Simulation summary

Task: estimate the DD-RSH-CAM result for Cl4 Mg1 Na2 in Cmmm.
Answer: calculated band gap 9.05 eV

Task: estimate the TASK result for Al3 As3 Ga1 P1 in P3m1.
Answer: calculated band gap 2.30 eV

Q: What does DSH give for Br1 Cs1 Hg1 I2 in P21/m?
A: The calculated band gap is 4.47 eV.

Q: What does TASK give for CdHg3Zn2Se6 in P3m1 (on the lattice of CdHg3Zn2S6)?
A: The calculated band gap is 1.03 eV.